DFT results

copper dialuminide (space group I4/mcm, No. 140), C16-type structure, tensile axis [110], uniaxial stress state; r²SCAN; true tensile stress at 1% strain: 1.68 GPa; true tensile stress at 2.5% strain: 3.96 GPa
amorphous HfO2 on amorphous In2O3, O atom (bonded to 3 In at 2.04 to 2.30 Å; 3.7 Å from the defect's centre; 4.1 Å into the amorphous In2O3 from the interface) at an O vacancy with 2 N in place of 2 O beside it (charge +3; spin moment 1 μB; 1.0 Å into the amorphous In2O3 from the interface) in a stack; HSE (remark: one small model of the interface; includes a wider rearrangement of the stack; an unsure alignment; atoms move off their sites; the defect has rebonded away from its first site); IAO-derived net atomic charge q(O) in the ground state: -0.81 e
unsupported ultrathin film of rutile-phase TiO2 (P42/mnm) consisting of 6 cation planes parallel to (110), 2×1 cell, bare, 2 Al on Ti sites and 1 O vacancy per 38 Å² cell, dopants in the middle layers; r2SCAN+rVV10 (remark: not checked against measurements; the k-mesh can miss a band edge); ionization potential (IP) at the face with the higher vacuum level: 7.69 eV; surface ionization potential on the side where the vacuum level lies lower: 7.35 eV; electron affinity (EA) at the higher-vacuum-level face: 5.72 eV; EEA on the low-vacuum-level side of the slab: 5.37 eV; calculated bandgap energy (counting any surface states): 2.0 eV
OsHfGe (space group P-62m, No. 189); GGA-PBEsol (remark: the lattice has imaginary phonons at 295 K in one or more functionals); length of lattice vector a: 6.659 Å; lattice parameter c: 3.7672 Å
a-InGaZnO4 model prepared by cooling at 3 K/ps, Ga atom (bonded to 4 O; 3.35 Å from the defect) at an O vacancy with one H 2.1 Å away (charge -1; as H on metal; the missing O was bonded to 2 In, 1 Ga and 1 Zn; the metals nearest to the vacant site are In at 1.3 Å, In at 2.1 Å, Ga at 2.3 Å, Zn at 2.7 Å and Ga at 3.4 Å); r²SCAN (remark: such values missed their lab check; a learned potential made the glass; metals trap two of the electrons, and in HSE06 such forms are almost never as stable as charge +1); C_Q(⁷¹Ga): -21.0 MHz; electric field gradient asymmetry parameter: 0.72
a-InGaZnO (In:Ga:Zn = 2:2:1), O atom (bonded to 1 In and 2 Ga; 2.73 Å from the defect) at interstitial H (charge -1; as a hydroxyl; nearest metals In at 2.6 Å, Ga at 2.7 Å, In at 2.8 Å, Ga at 2.8 Å and In at 2.8 Å); LAK on r2SCAN geometries (remark: such values missed their lab check; a learned potential made the glass; metals trap two of the electrons, and in HSE06 such forms are almost never as stable as charge +1; includes a lasting rearrangement of the glass); ¹⁷O QCC (C_Q): 5.25 MHz
β-Si3N4(0001) with 6.0 OH and 6.0 NH per nm², band of the symmetric N-C stretch of CH3 bonded to N (3 modes per cell) at the reacting site after the step O-H* + Hf(NMe2)4 → O-Hf(NMe2)3* + HNMe2, 1.5 nm² cell; r2SCAN+rVV10 (remark: such values missed their lab check in r2SCAN+rVV10; the product may have lower forms); lowest harmonic normal-mode frequency within the band: 953 cm⁻¹; max. harmonic freq. in the band: 961 cm⁻¹; harmonic vibrational frequency for an electric field normal to the surface: 961 cm⁻¹; harmonic wavenumber for an electric field parallel to the surface: 955 cm⁻¹
alpha-quartz silica (space group P3221, No. 154), S–Hf defect pair (S_O–Hf_Si), charge +3, spin 1/2, about C1 symmetry, nucleus: Si with 3 O at 1.59 Å and 1 S at 2.34 Å, 2.34 Å from the atom with the most spin; PBEsol on HSE06 geometries (remark: the isotropic part lacks core polarization); isotropic part of the ²⁹Si hyperfine tensor: 19.4 MHz; ²⁹Si anisotropic hyperfine parameter b (with A∥ = a + 2b): 0.54 MHz
4-atom Re cluster on a free-standing MoS2 monolayer with 1/16 of the top-layer S atoms removed, putative global minimum, unreacted with the surface; HSE06+D3(BJ)//r2SCAN+rVV10 (remark: the same calculation in r2SCAN+rVV10 missed its lab check; rests on an intact structure that is metastable against reacting with the surface); average binding energy per atom of the supported cluster, free-atom reference (positive = bound): 4.96 eV
an O vacancy near the interface of amorphous Al2O3 on β-Ga2O3(-201), 1.1 Å into the β-Ga2O3 from interface 1, at a site bonded to 3 Ga; r²SCAN (remark: one site in one model; a metastable level in HSE06; the same calculation in HSE06 missed its lab check); charge transition level (CTL) +1/0 with the β-Ga2O3 VBM set to zero: 1.14 eV
monoclinic hafnium oxide, Ta–Si defect pair (Ta_Hf–Si_Hf), charge 0, spin 1/2, about C1 symmetry, nucleus: Si with 3 O at 1.67 to 1.70 Å, part of the defect and with the most spin; HSE (remark: the isotropic part lacks core polarization); isotropic part of the ²⁹Si hyperfine tensor: -1712 MHz; ²⁹Si anisotropic hyperfine parameter b (with A∥ = a + 2b): -59.8 MHz
N adsorbed on clean Al(100), coverage 3.1 nm⁻², 1.27 nm² supercell; rev-vdW-DF2//r2SCAN+rVV10 (remark: a rebuilt layer, which a real surface needn't reach; r2SCAN+rVV10 missed its lab check on level shifts); φ: 4.34 eV; work function change relative to the unmodified surface: -0.10 eV
bixbyite-structure In2O3(111) surface hydroxylated with 3.4 bridge-bonded OH per nm², reaction O-H* + O-In(OH)2* → (O)2In(OH)* + H2O (condensation; following O-H* + InMe3 → O-InMe2* + CH4 and then O-InMe2* + H2O → O-InMe(OH)* + CH4 and then O-InMe(OH)* + H2O → O-In(OH)2* + CH4; the grafted In is bonded to one O and one OH of the surface), 1.78 nm² supercell; rev-vdW-DF2//r2SCAN+rVV10 (remark: not checked against measurements); ΔE_rxn (separated products, best site found): 1.22 eV
the aqueous cleavage of the Sn-O bond of Sn(CH3)2(OH)-OSn(OH)2CH3 (a cluster model of a tin-oxo resist) by HF2⁻, 3 further explicit waters, etchant at 1 mol/L, a path on which the metal first binds the new group; ωB97M-V/C-PCM//B3LYP-D4 (remark: this method missed its lab check; the change with temperature is unreliable; the metal has fewer neighbors than in many solids, so may react far more easily than its film; the metal may hold too few waters; ωB97M-V's barriers on metals are below measured ones; forms with a further bridge, which can be much lower, were left out); base-10 logarithm of the per-bond Eyring rate in s⁻¹ at 80 °C and an etchant concentration of 1 mol L⁻¹: 6.1
the gas-phase ligand exchange WH2Cp2 + TiCl4 → WHCp2Cl + TiHCl3; ωB97M-V//ωB97X-D3(BJ) (remark: not checked against measurements; the saddle lies below the separated products); activation enthalpy ΔH‡ at 298 K for the singlet pathway from isolated reactants: 85.0 kJ mol⁻¹
atomic chlorine incorporated interstitially just below the Al-terminated (110) facet of Al3Ti, Cl: 1.4 at./nm², strongest-binding site 2.15–5 Å deep; BEEF-vdW on rescaled rev-vdW-DF2 geometries (remark: the same calculation in rev-vdW-DF2 missed its lab check on pure metals; metastable, as a structure with a displaced host atom lies over 1 eV lower); ΔE_abs(Cl) vs. HCl(g) − ½ H2(g) (< 0 exothermic): 4.58 eV; energy relative to the adsorbed state Cl*: 5.89 eV